Simulation summary

r²SCAN+U shifted to the HSE06 gap predicts that BaVOF4 (space group Pca2_1) has a long-wavelength index of refraction of 1.75, an electronic contribution to the dielectric constant of 3.07, a real part of the complex refractive index at 589 nm of 1.80, an optical birefringence (λ → ∞) of 0.176, a birefringence at 589 nm of 0.237 and an Abbe number (νd) of 16. r²SCAN+U shifted to the HSE06 gap predicts that low-temperature 2H-barium manganite has a long-wavelength index of refraction of 2.16, an electronic contribution to the dielectric constant of 4.66, a real part of the complex refractive index at 589 nm of 2.24, an optical birefringence (λ → ∞) of 0.235, a birefringence at 589 nm of 0.279 and an Abbe number (νd) of 20. r²SCAN+U shifted to the HSE06 gap predicts that Cs4Co3F10 (space group P-1) has a long-wavelength index of refraction of 1.53, an electronic contribution to the dielectric constant of 2.35, a real part of the complex refractive index at 589 nm of 1.54, an optical birefringence (λ → ∞) of 0.004, a birefringence at 589 nm of 0.004 and an Abbe number (νd) of 75. r²SCAN shifted to the HSE06 gap predicts that AgHfGeO5 (space group C2/c) has a long-wavelength index of refraction of 2.13, an electronic contribution to the dielectric constant of 4.53, a real part of the complex refractive index at 589 nm of 2.51, an optical birefringence (λ → ∞) of 0.265, a birefringence at 589 nm of 0.490 and a threshold energy for direct absorption of 1 per micrometer of 2.24 eV. r²SCAN+rVV10 shifted to the HSE06 gap gives Ca2TeI2 (space group P-3m1) a long-wavelength index of refraction of 2.10, an electronic contribution to the dielectric constant of 4.42, a real part of the complex refractive index at 589 nm of 2.19, an optical birefringence (λ → ∞) of 0.023, a birefringence at 589 nm of 0.032 and an Abbe number (νd) of 16. r²SCAN+rVV10 shifted to the HSE06 gap predicts that C10H10BaO8S2 (space group C2/c) has a long-wavelength index of refraction of 1.80, an electronic contribution to the dielectric constant of 3.23, a real part of the complex refractive index at 589 nm of 1.86, an optical birefringence (λ → ∞) of 0.131, a birefringence at 589 nm of 0.162 and an Abbe number (νd) of 17. r²SCAN+U shifted to the HSE06 gap gives MgVP4O12 (space group C2/c) a long-wavelength index of refraction of 1.61, an electronic contribution to the dielectric constant of 2.60, a real part of the complex refractive index at 589 nm of 1.62, an optical birefringence (λ → ∞) of 0.031, a birefringence at 589 nm of 0.033 and an Abbe number (νd) of 73. r²SCAN+rVV10 shifted to the HSE06 gap gives AuInSe2 (space group I-42m) a long-wavelength index of refraction of 2.67, an electronic contribution to the dielectric constant of 7.14, a real part of the complex refractive index at 589 nm of 2.91, an optical birefringence (λ → ∞) of 0.049, a birefringence at 589 nm of 0.032 and a threshold energy for direct absorption of 1 per micrometer of 2.77 eV.